{"formula": "LiSnN", "sg": "P63mc, hexagonal", "case": "lattice fixed to that of LiGeN", "xc": "HSE06", "mean distance to the nearest neighbour [Å]": 2.052, "mean distance from the Sn site to its 3 nearest neighbours [Å]": 2.098}
{"formula": "Pb4S2SeTe", "sg": "P4mm, tetragonal", "case": "+4.5% strain along [100], no Poisson relaxation", "xc": "HSE06", "mean distance to the nearest neighbour [Å]": 2.896, "shortest distance from S to its first shell of neighbours [Å]": 2.772, "longest distance from S to its first shell of neighbours [Å]": 3.178}
{"formula": "ordered In0.8Al0.2Sb", "sg": "I-4m2, tetragonal", "case": "[110]–[001] shear strain: +1.5%", "xc": "r2SCAN", "mean distance to the nearest neighbour [Å]": 2.787, "shortest distance from In to its first shell of neighbours [Å]": 2.821, "longest distance from In to its first shell of neighbours [Å]": 2.840}
{"formula": "TiSnS4", "sg": "P3m1", "case": "-3% biaxial strain in the (0001) plane, other dimensions held", "xc": "r2SCAN+D3(BJ)", "mean distance to the nearest neighbour [Å]": 2.465, "shortest distance from S to its first shell of neighbours [Å]": 2.420, "longest distance from S to its first shell of neighbours [Å]": 2.510}